Compound, Symmetry, System, Functional, Volume per atom [Å3/atom]
LiLaBi2, P4/nmm, -0.75% uniaxial strain along [110], DFT (r2SCAN), 29